Formula & Space group & System & Method & Remark & Result \\
\hline
TaCrB4(11-20) surface & #191 & thickness t = 9.2 Å & PBEsol+DMFT & - & maximum long-time d-shell magnetic moment in the paramagnetic phase 0.784 μB; max. instantaneous d moment 2.050 μB; quasiparticle mass enhancement 1.462 \\
Mo2IrCo & #123 & Mn substitutional on Co (MnCo), 1 out of 8 & r2SCAN+rVV10 & - & N(E) within ~0.4 eV of E_F 0.722 states/eV per atom \\
CsO3Br & R3m & (11-20) surface, 6.4 Å film & PBEsol+D3 & - & VBM depth below vacuum 6.1 eV \\
Ni2Ge3O8(110) surface & #12 & thickness t = 14.6 Å & DFT (PBEsol) & - & magnetic moment 0.3 μB per atom \\
Cd3Zn4Te7 & P1 & Sb substituting for Te (site 3 of 7), 1 in 14 & PET-MAD-S 1.6+D3(BJ) (machine-learned potential) & - & ΔE_sub 1.4 eV \\
WMo2Cr & #99 & Ta substitutional on W (TaW), 1 out of 8 & WC & - & N(E) within ~0.4 eV of E_F 0.654 states/eV per atom \\
BaCoO2(10-10) surface & #152 & thickness t = 6.6 Å & PBEsol+U+SOC & doubtful: it includes the strain energy of another functional's geometry & surface energy γ 0.8 J m⁻² \\
Ga9TeSe5S3 & #143 & long dopant–dopant distance & DFT-LDA & doubtful: it includes the strain energy of another functional's geometry & defect–defect interaction energy (negative if attractive) 0.031 eV \\
Sc3RuCoAl3Ga & #174 & - & optPBE-vdW & - & N(E) within ~0.4 eV of E_F 0.593 states/eV per atom; formation energy referenced to the P-6 phases of Sc3RuCoGa4 and Sc3RuCoAl4 -35.14 meV per atom \\
IrRh2 & #141 & - & r2SCAN+SOC & doubtful: it includes the strain energy of another functional's geometry & ΔH_f 0.0 eV/atom \\
CdBi2PbO6 & #146 & H substitutional on O (HO) (site 1 of 2), 1 out of 24 & DFT (PBEsol) & - & net μ_spin per cell 1 μB; maximum site-projected spin moment 0.182 μB \\
Ag6NiRh2Au3 & #65 & - & AM05 & - & magnetic moment 0.1 μB per atom \\
Hf3S4Se2 & - & vanadium substitutional on Hf in a sheet, 1 out of 12 & HSE06 hybrid DFT & - & VBM depth below vacuum 6.6 eV \\
MnAuO3 & #2 & H substitutional on O (HO) (next to 1 Au and 2 Mn), 1 out of 18 & GW (G₀W₀@r2SCAN) & not the ground state & computed largest gap near E_F 1.551 eV; computed energy separation between the highest filled and lowest empty states 1.551 eV \\
Zr5Ag & #123 & - & HSE06 hybrid DFT & - & computed energy gap 0.0 eV \\
Ti6CrMn2Ir3 & #65 & - & HSEsol & - & N(E) within ~0.4 eV of E_F 0.339 states/eV per atom \\